Computed values

Crystal	Symmetry	Theory	Remark	Result
SrAu3	R-3m	PBEsol+D3(BJ)	-	average DOS within approximately ±0.2 eV of the Fermi level 0.318 states/eV per atom; average Fermi velocity 7.750 10⁵ m/s
HfSn2Te6	C2/m	rev-vdW-DF2	doubtful	average DOS within approximately ±0.2 eV of the Fermi level 0.619 states/eV per atom